DFT results

A Zn atom (bonded to 4 O; 4.00 Å from the defect) at interstitial H (charge -1; as a hydroxyl; nearest metals Zn at 2.5 Å, Zn at 2.5 Å, Zn at 3.2 Å, Ga at 3.6 Å and In at 3.6 Å) in low-density amorphous InGaZnO$_4$ (4.75 g/cm³) was studied in r²SCAN (remark: not checked against measurements; a learned potential made the glass; metals trap two of the electrons, and in HSE06 such forms are almost never as stable as charge +1; without the cell's charged background, about 0.2 eV higher per unit of positive charge; with the core hole its sign may differ), where its Zn 1s binding energy shift without final-state effects, relative to the Zn average in the defect-free film equals 0.01 eV and its Zn 1s binding energy shift in the initial-state approximation, relative to the same atom without the defect equals -0.03 eV.